At the MACE-MPA-0 (machine-learned potential) level, Ni<sub>2</sub>CoFe<sub>3</sub>B<sub>6</sub> (Amm2, no. 38) shows a Hill shear modulus of 135.6 GPa and a VRH-averaged elastic modulus E of 343.1 GPa. According to DFT-PBEsol, EuGaO3 (C2/m) (+0.8% uniaxial strain along [100]) has a first-shell Eu bond distance (max.) of 2.410 Å and a mean transverse strain ε<sub>trans</sub> of -0.277 %. At the DFT-PBE level, NbVC<sub>2</sub> (P-6m2, no. 187) shows an atomic volume of 10.5 Å³/atom. At the PBE+D3(BJ) level, MoW<sub>3</sub>S<sub>8</sub> (P-6m2, no. 187) (biaxially strained by +4.5% in the (0001) plane) shows an atomic volume of 18.7 Å³/atom. According to DFT-PBEsol, Cr<sub>2</sub>HfN<sub>3</sub> (I4/mmm, no. 139) has an electronic DOS in a window of about ±0.2 eV centered on the Fermi energy of 0.464 states/eV per atom and a near-E<sub>F</sub> spin polarization of 37.80 %. According to rVV10, GaB<sub>3</sub>N<sub>2</sub>P<sub>2</sub> (Pmm2, no. 25) has an atomic volume of 14.0 Å³/atom. According to DFT-PBEsol, AlScGaInSe<sub>6</sub> (R3, no. 146) has a conduction-band effective mass of 0.28 m_0. According to DFT-PBEsol, Nb2SeS (P-6m2) has a formation energy per atom of -0.89 eV per atom. According to RPBE, Sn<sub>4</sub>RuCo (P4/mmm, no. 123) has a calculated E<sub>g</sub> of 0.00 eV. At the HSE06@PBE level, GeSi<sub>3</sub>O<sub>8</sub> (P3, no. 143) (pressure: 6 GPa) shows a calculated E<sub>g</sub> of 6.92 eV. According to r²SCAN+D3(BJ), a 2D sheet of SnSSe (biaxially strained in plane by +1.5%) has a calculated E<sub>g</sub> of 1.41 eV. According to PW91, Pb5C4Ge (R3m) (at 0.5 GPa) has an electronic DOS in a window of about ±0.2 eV centered on the Fermi energy of 0.195 states/eV per atom.